Q: What does GGA-PBE give for TiSi3C4 [P3m1]?
A: The hole effective mass (harmonic mean over directions) is 0.620 m₀.

Task: estimate the LDA result for Ge2 Mg1 O4 Sn1 [Amm2].
Answer: hole effective mass (harmonic mean over directions) 1.105 m₀

Q: What does LDA give for a two-dimensional structure of ordered MoS1.5Se0.5 [Cm] (1 layer) (remark: doubtful)?
A: The hole effective mass (harmonic mean over directions) is 3.086 m₀.

Q: What does BLYP give for Al1 O3 Sc1 [C2/m] (remark: doubtful)?
A: The hole effective mass (harmonic mean over directions) is 2.250 m₀.

Q: What does r2SCAN+D3(BJ) give for a sheet of WSSe [P-3m1] (1 layer) (remark: doubtful)?
A: The hole effective mass (harmonic mean over directions) is 0.438 m₀.

Q: What does r²SCAN give for Cs2 F2 Ga1 H4 Li1 [C2/m] (remark: doubtful)?
A: The hole effective mass (harmonic mean over directions) is 1.077 m₀.

Q: What does r²SCAN give for As1 O6 Pb1 Sb1 [P312]?
A: The hole effective mass (harmonic mean over directions) is 0.662 m₀.

Task: estimate the PBE+D3(BJ) result for a two-dimensional structure of ordered W0.5Mo0.5S1.5Se0.5 [Cm] (2 layers).
Answer: hole effective mass (harmonic mean over directions) 1.075 m₀

Task: estimate the GGA-PBEsol result for O4 Sn1 Ti1 [P312] (remark: doubtful).
Answer: hole effective mass (harmonic mean over directions) 4.099 m₀

Task: estimate the GGA-PBE result for a two-dimensional structure of ordered Hf0.75Zr0.25S0.25Se1.75 [Cm] (1 layer).
Answer: hole effective mass (harmonic mean over directions) 0.183 m₀

Q: What does LDA give for Cs2PtClF5 [I4mm]?
A: The hole effective mass (harmonic mean over directions) is 2.324 m₀.

Task: estimate the GGA-PBE result for ordered Sn0.375Si0.625 [P-43m].
Answer: hole effective mass (harmonic mean over directions) 0.128 m₀, highest Γ-point phonon frequency of the simulation cell 410.9 cm⁻¹ and ΔH_mix from the Fd-3m end members Si and Sn 147.5 meV/atom